r²SCAN ΔSCF predicts that a Zn atom (neighbours O at 1.90, 2.03 and 2.09 Å; H at 1.60 Å; nearest metal Zn at 2.60 Å; 1.6 Å from the defect) at an O vacancy holding one H (charge -1; as H on metal; the missing O was bonded to 1 In, 1 Ga and 2 Zn; nearest metals Zn at 1.8 Å, In at 2.0 Å, Ga at 2.2 Å, Zn at 2.3 Å and In at 3.4 Å) in amorphous InGaZnO4 quenched at 270 K/ps (remark: not checked against measurements; a learned potential made the glass; it may ionize in a larger cell; metals trap two of the electrons, and in HSE06 such forms are almost never as stable as charge +1; includes a lasting rearrangement of the glass; without the cell's charged background, about 0.2 eV higher per unit of positive charge) has a ΔBE(Zn 2p) relative to the Zn mean in the defect-free film of 0.01 eV.
LAK ΔSCF on r²SCAN geometries predicts that a Zn atom (with a share of the trapped electrons; neighbours O at 1.94 and 2.01 Å; nearest metal Zn at 2.50 Å; 3.21 Å from the defect) at an O vacancy holding one H (charge -1; as H on metal; the missing O was bonded to 1 Ga and 2 Zn; nearest metals Ga at 1.8 Å, Zn at 2.0 Å, Zn at 2.6 Å, Zn at 3.2 Å and Zn at 3.7 Å) in amorphous In-Ga-Zn oxide (In:Ga:Zn = 1:1:2) (remark: not checked against measurements; a learned potential made the glass; it may ionize in a larger cell; metals trap two of the electrons, and in HSE06 such forms are almost never as stable as charge +1; includes a lasting rearrangement of the glass; without the cell's charged background, about 0.2 eV higher per unit of positive charge) has a ΔBE(Zn 2p) relative to the Zn mean in the defect-free film of -0.07 eV.
r²SCAN ΔSCF on HSE06 geometries gives a Zn atom (bonded to 4 O at 1.95 to 2.06 Å; 3.2 Å from the defect's centre; 1.8 Å into the amorphous InGaZn4O7 from the interface) at an O vacancy with added 2 H (charge +4; 1.2 Å into the amorphous InGaZn4O7 from the interface) in a stack of amorphous HfO2/amorphous InGaZn4O7 heterostructure (remark: atoms' shifts narrowly missed their lab check; one small model of the interface; includes a wider rearrangement of the stack; the passivant doesn't stay bonded at the defect) a Zn 2p core-level shift relative to the same atom in the defect-free structure of 0.78 eV.
LAK ΔSCF on r²SCAN geometries predicts that a Zn atom (neighbours O at 1.90, 1.93, 2.10 and 2.19 Å; nearest metal Zn at 2.66 Å; 3.9 Å from the defect) at interstitial H (charge +1; as a hydroxyl; nearest metals Zn at 2.5 Å, In at 2.5 Å, Zn at 2.8 Å, In at 2.8 Å and Zn at 2.8 Å) in non-crystalline In–Ga–Zn oxide with [In]:[Ga]:[Zn] = 1:3:6 (remark: not checked against measurements; a learned potential made the glass; without the cell's charged background, about 0.2 eV higher per unit of positive charge) has a ΔBE(Zn 2p) relative to the Zn mean in the defect-free film of 0.62 eV.
PBEsol ΔSCF on r²SCAN geometries predicts that the H_{i}–Zn_{Sn} center in rutile SnO2 (charge -1, atom: Zn with 6 O at 1.97 to 2.35 Å, part of the defect) (remark: such values missed their lab check, which had only other elements) has a Zn 2p BE shift referenced to the zinc-on-tin defect with charge -2 of 0.68 eV.
LAK ΔSCF on r²SCAN geometries gives a Zn atom (neighbours O at 1.94, 1.96, 1.97 and 1.99 Å; nearest metal In at 3.07 Å; 2.01 Å from the defect) at an O vacancy (charge +2; the missing O was bonded to 1 Ga and 2 Zn; nearest metals Zn at 2.0 Å, Ga at 2.1 Å, Zn at 2.3 Å, In at 3.5 Å and Ga at 3.6 Å) in non-crystalline In–Ga–Zn oxide with [In]:[Ga]:[Zn] = 4:2:3 (remark: not checked against measurements; a learned potential made the glass; without the cell's charged background, about 0.2 eV higher per unit of positive charge) a ΔBE(Zn 2p) relative to the Zn mean in the defect-free film of 0.11 eV.
r²SCAN ΔSCF predicts that a Zn atom (with a share of the trapped electrons; neighbours O at 1.94, 2.02 and 2.26 Å; nearest metal Ga at 2.62 Å; 1.51 Å from the defect) at an O vacancy (charge 0; the missing O was bonded to 1 In, 1 Ga and 1 Zn; nearest metals Ga at 1.4 Å, Zn at 1.5 Å, In at 2.8 Å, Ga at 3.3 Å and Zn at 3.5 Å) in non-crystalline In–Ga–Zn oxide with [In]:[Ga]:[Zn] = 1:1:4 (remark: not checked against measurements; a learned potential made the glass) has a ΔBE(Zn 2p) relative to the Zn mean in the defect-free film of -0.04 eV.
r²SCAN ΔSCF predicts that a Zn atom (neighbours O at 1.89, 1.90 and 1.90 Å; nearest metal Zn at 3.06 Å; 2.28 Å from the defect) at an O vacancy (charge +2; the missing O was bonded to 2 In and 2 Zn; nearest metals Zn at 2.3 Å, In at 2.6 Å, Zn at 2.8 Å, In at 2.8 Å and Ga at 3.1 Å) in non-crystalline In–Ga–Zn oxide with [In]:[Ga]:[Zn] = 5:1:3 (remark: not checked against measurements; a learned potential made the glass; includes a lasting rearrangement of the glass; without the cell's charged background, about 0.2 eV higher per unit of positive charge) has a ΔBE(Zn 2p) relative to the Zn mean in the defect-free film of 1.23 eV.